At the r2SCAN level, SrCuSb₂ [P4/nmm] shows a density of electronic states g(E) within roughly 0.2 eV on either side of the Fermi level of 0.443 states/eV per atom.
At the r2SCAN level, MnNbO3 [R-3c] (spins ferromagnetic) shows a density of electronic states g(E) within roughly 0.2 eV on either side of the Fermi level of 0.252 states/eV per atom, a spin polarization P close to the Fermi level of -98.86 % and a largest local magnetic moment (spin contribution) of 4.425 Bohr magnetons.
According to PBEsol, SrNi₂P₂ [I4/mmm] (+2.4% biaxial strain in the (110) plane, other dimensions held) has a density of electronic states g(E) within roughly 0.2 eV on either side of the Fermi level of 0.620 states/eV per atom, an energy relative to the unstrained structure of 8.099 meV atom⁻¹ and a mean in-plane stress σ∥ (positive = tensile) of 3.371 GPa.
At the BEEF-vdW level, TiBi₂AlO₆ [R3] shows a density of electronic states g(E) within roughly 0.2 eV on either side of the Fermi level of 0.326 states/eV per atom.
At the WC level, Ta7Mo [I4/mmm] shows a density of electronic states g(E) within roughly 0.2 eV on either side of the Fermi level of 1.209 states/eV per atom.
At the optB88-vdW level, Cu₂In₃Sb₂ [C2/m] shows a density of electronic states g(E) within roughly 0.2 eV on either side of the Fermi level of 0.378 states/eV per atom.
At the r2SCAN level, Pd₃In [Pm-3m] (+3.6% biaxial strain in the (110) plane, other dimensions held) shows a density of electronic states g(E) within roughly 0.2 eV on either side of the Fermi level of 0.794 states/eV per atom, an average electron speed at the Fermi level of 3.523 10⁵ m/s, an energy relative to the unstrained structure of 40.33 meV atom⁻¹ and a mean in-plane stress σ∥ (positive = tensile) of 10.22 GPa.
At the PBEsol level, ordered CoGe₀.₅Si₀.₅ [Pmma] (on the lattice of Pt2GeSi) shows a density of electronic states g(E) within roughly 0.2 eV on either side of the Fermi level of 1.395 states/eV per atom, a spin polarization P close to the Fermi level of -80.06 % and a largest local magnetic moment (spin contribution) of 0.783 Bohr magnetons.
At the HSE06 level, Mn4Ni5 [I4/mmm] (remark: not the ground state) shows a density of electronic states g(E) within roughly 0.2 eV on either side of the Fermi level of 0.301 states/eV per atom, a spin polarization P close to the Fermi level of -37.37 % and a largest local magnetic moment (spin contribution) of 4.037 Bohr magnetons.
At the HSE06 level, Cl [I4/mmm] shows a density of electronic states g(E) within roughly 0.2 eV on either side of the Fermi level of 0.362 states/eV per atom and an average electron speed at the Fermi level of 13.71 10⁵ m/s.
According to rev-vdW-DF2, VSe₂ [R3m] (on the lattice of TaSe2) has a density of electronic states g(E) within roughly 0.2 eV on either side of the Fermi level of 0.557 states/eV per atom, a spin polarization P close to the Fermi level of -21.70 % and a largest local magnetic moment (spin contribution) of 0.901 Bohr magnetons.
According to r2SCAN, Ti2NbSiGe5 [C2] (at 8 GPa) has a density of electronic states g(E) within roughly 0.2 eV on either side of the Fermi level of 0.295 states/eV per atom.